Simulation summary

formula & case & theory & largest Cl-Si-N angle [degrees] \\
\hline
gaseous SiCl3(NH2)⁺ & doublet, cation of: aminotrichlorosilane & ωB97X-D3(BJ) & 105 \\